Simulation summary

Compound & Symmetry & Case & Method & Result \\
\hline
K$_4$Hf$_5$O$_{12}$ & P$\bar{3}$m1 & - & DD-r²SCANH with spin-orbit coupling & calculated E$_g$ 5.89 eV \\
Y$_3$Rh$_4$Hg(0001) & R$\bar{3}$m & - & DFT-r2SCAN & work function 4.16 eV \\
Cd3SeS2 & Fdd2 & - & r²SCAN+rVV10 & calculated E$_g$ 1.32 eV \\
Nb$_2$CuAl$_3$ & R$\bar{3}$m & - & r²SCAN+rVV10 & modulus of rigidity 129 GPa; elastic modulus 307 GPa \\
KLaTe2 & R-3m & (10-17) surface & DFT-r2SCAN & surface energy σ 0.34 J/m² \\
CdCN$_2$ & R$\bar{3}$m & - & r²SCAN+rVV10 & largest longitudinal-mode acousto-optic figure of merit 1.09 10⁻¹⁵ s³/kg; largest Brillouin scattering figure of merit n⁷p²/ρv 207.2 10⁻⁹ m² s/kg; orientation-averaged dn/dp 2.21 10⁻³ per GPa; maximum stress-optic constant C 63.97 per TPa \\
ZnGa$_2$O$_4$ spinel & - & - & DFT-HSE06 & largest principal value of the lattice thermal conductivity tensor at 300 K (HSE06, phonon BTE) 23.29 W/m·K \\
CsAg(SeO$_4$)$_2$ & C2/m & - & DFT-HSE06 & calculated direct band gap 2.18 eV \\